crystal & symmetry & theory & result \\
\hline
Rb2OsCl5F & I4mm, no. 107 & r2SCAN+rVV10 & nearest-neighbour Os–F distance 1.92 Å; nearest-neighbour Os–Cl distance 2.29 Å; nearest-neighbour Rb–Cl distance 3.41 Å \\
C13H18N2O4 & Cc, no. 9 & r2SCAN+rVV10 & nearest-neighbour H–O distance 0.98 Å; nearest-neighbour H–N distance 1.02 Å; nearest-neighbour C–H distance 1.08 Å; nearest-neighbour C–O distance 1.26 Å; nearest-neighbour C–N distance 1.32 Å; first-neighbor distance r(C–C) 1.36 Å \\
Ni3Co2Sb(PO4)6 & P1 & r2SCAN+U & nearest-neighbour P–O distance 1.49 Å; nearest-neighbour Sb–O distance 1.92 Å; nearest-neighbour Ni–O distance 1.93 Å; nearest-neighbour Co–O distance 2.05 Å \\
zinc gallium telluride & P-42m, no. 111 & r2SCAN+rVV10 & nearest-neighbour Ga–Te distance 2.64 Å; nearest-neighbour Zn–Te distance 2.64 Å \\